We ran CCSD(T)//ωB97X-D3(BJ) on the gas-phase dissociative ionization e⁻ + SiH2(OSiMe3) → SiH2 + OSiMe3⁺ (rearranged) + 2 e⁻ (remark: not checked against measurements) and found that its thermochemical threshold energy at 0 K is 10.54 eV. When the gas-phase DEA channel Al(OH)₃ + e⁻ → Al(OH)₂ + OH⁻ is calculated with PBE0-D3(BJ)//ωB97X-D3(BJ) (remark: not checked against measurements), the thermochemical threshold energy at 0 K is 3.68 eV. We ran B2GP-PLYP-D3(BJ)//ωB97X-D3(BJ) on the gas-phase dissociative electron attachment e⁻ + Mo(CO)5(PH3) → Mo(CO)5⁻ + PH3 (remark: not checked against measurements) and found that its thermochemical threshold energy at 0 K is -0.33 eV. We ran ωB97M-V//ωB97X-D3(BJ) on the gas-phase dissociative ionization e⁻ + i-Si4H10 → SiH(SiH3)2 + SiH3⁺ + 2 e⁻ (remark: not checked against measurements) and found that its thermochemical threshold energy at 0 K is 11.16 eV. When dissociative ionization of gas-phase SbOCl₂ by electron impact to give SbCl₂⁺ + O + 2e⁻ is calculated with CCSD(T)//ωB97X-D3(BJ) (remark: not checked against measurements), the thermochemical threshold energy at 0 K is 11.23 eV. We ran ωB97M-V//ωB97X-D3(BJ) on the gas-phase dissociative electron attachment e⁻ + SiH(OEt)3 → SiH(OEt)2⁻ + OEt (remark: not checked against measurements; a structure keeps a stray imaginary mode) and found that its thermochemical threshold energy at 0 K is 3.81 eV. We ran r2SCAN-D4//ωB97X-D3(BJ) on the gas-phase dissociative ionization e⁻ + nPrNH2 → NH2CH2CH2 + CH3⁺ + 2 e⁻ (parent molecule: propylamine) and found that its thermochemical threshold energy at 0 K is 13.56 eV. When electron-attachment-induced OH loss from gas-phase Ru(OH)₃ giving Ru(OH)₂⁻ is calculated with CCSD(T)//ωB97X-D3(BJ) (remark: not checked against measurements), the thermochemical threshold energy at 0 K is 1.38 eV. We ran PBE0-D3(BJ)//ωB97X-D3(BJ) on the gas-phase dissociative electron attachment e⁻ + Hdmamp → dmamp + H⁻ (parent molecule: 1-dimethylamino-2-methyl-2-propanol, dmamp: 1-dimethylamino-2-methyl-2-propoxyl radical) (remark: not checked against measurements) and found that its thermochemical threshold energy at 0 K is 3.63 eV. We ran r2SCAN-D4//ωB97X-D3(BJ) on the dipolar dissociation (DD) channel e⁻ + MoOCl(NH₂) → Cl⁻ + [MoO(NH₂)]⁺ + e⁻ (gas phase) (remark: not checked against measurements; a ground state's spin is unsure) and found that its thermochemical threshold energy at 0 K is 8.61 eV. We ran ωB97M-V//ωB97X-D3(BJ) on the gas-phase dissociative electron attachment e⁻ + n-Si4H10 → SiH3SiHSiH2SiH3⁻ + H (parent molecule: tetrasilane) (remark: not checked against measurements) and found that its thermochemical threshold energy at 0 K is 1.30 eV. When the gas-phase dissociative ionization e⁻ + HNMe2 → NMe2 + H⁺ + 2 e⁻ (parent molecule: dimethylamine) is calculated with PBE0-D3(BJ)//ωB97X-D3(BJ), the thermochemical threshold energy at 0 K is 17.41 eV. When the gas-phase dissociative ionization e⁻ + YCl2(SH) → YCl2 + SH⁺ + 2 e⁻ is calculated with r2SCAN-D4//ωB97X-D3(BJ) (remark: not checked against measurements), the thermochemical threshold energy at 0 K is 14.37 eV. We ran B2GP-PLYP-D3(BJ)//ωB97X-D3(BJ) on the dissociative (e,2e) reaction of gas-phase GeCl₂I₂ leading to neutral GeClI₂ and the Cl⁺ ion (remark: not checked against measurements) and found that its thermochemical threshold energy at 0 K is 16.44 eV. We ran r2SCAN-D4//ωB97X-D3(BJ) on the gas-phase ion-pair formation e⁻ + Cu(O2CH)2 → Cu(O2CH)⁺ + O2CH⁻ + e⁻ (remark: not checked against measurements) and found that its thermochemical threshold energy at 0 K is 9.14 eV. We ran B2GP-PLYP-D3(BJ)//ωB97X-D3(BJ) on the gas-phase dissociative ionization e⁻ + AlMe2(NHtBu) → AlMe(NHtBu)⁺ + CH3 + 2 e⁻ (remark: not checked against measurements) and found that its thermochemical threshold energy at 0 K is 9.32 eV. When e + AlH₂(C2H3) → AlH₂⁻ + C₂H₃ (dissociative attachment, gas phase) is calculated with CCSD(T)//ωB97X-D3(BJ) (remark: not checked against measurements), the thermochemical threshold energy at 0 K is 2.78 eV. When the gas-phase dissociative electron attachment e⁻ + BH3(OMe2) → BH2(OMe2) + H⁻ is calculated with ωB97M-V//ωB97X-D3(BJ) (remark: not checked against measurements), the thermochemical threshold energy at 0 K is 3.64 eV. We ran ωB97M-V//ωB97X-D3(BJ) on gas-phase dissociative attachment (e + Au(PF₃) → PF₃ + Au⁻) (remark: not checked against measurements) and found that its thermochemical threshold energy at 0 K is -1.25 eV. We ran PBE0-D3(BJ)//ωB97X-D3(BJ) on electron-impact dissociative attachment of GeCl(OH) gas forming Ge(OH) and Cl⁻ (remark: not checked against measurements) and found that its thermochemical threshold energy at 0 K is 0.76 eV. We ran B2GP-PLYP-D3(BJ)//ωB97X-D3(BJ) on the gas-phase dissociative ionization e⁻ + RhCp(CO)(py) → RhCp(CO)⁺ + pyridine + 2 e⁻ (py: pyridine) (remark: not checked against measurements) and found that its thermochemical threshold energy at 0 K is 8.54 eV. We ran ωB97M-V//ωB97X-D3(BJ) on the gas-phase ion-pair formation e⁻ + Sn(tBu)(NMe2)3 → Sn(NMe2)3⁻ + tBu⁺ + e⁻ (remark: not checked against measurements) and found that its thermochemical threshold energy at 0 K is 6.60 eV. We ran B2GP-PLYP-D3(BJ)//ωB97X-D3(BJ) on the gas-phase dissociative ionization e⁻ + RhCp(CO)(NCMe) → RhCp(CO) + MeCN⁺ + 2 e⁻ (NCMe: acetonitrile) (remark: not checked against measurements; a ground state's spin is unsure) and found that its thermochemical threshold energy at 0 K is 13.55 eV. When dissociative electron attachment to gas-phase TaFCl yielding TaF⁻ + Cl is calculated with CCSD(T)//ωB97X-D3(BJ) (remark: not checked against measurements; a ground state's spin is unsure), the thermochemical threshold energy at 0 K is 4.28 eV.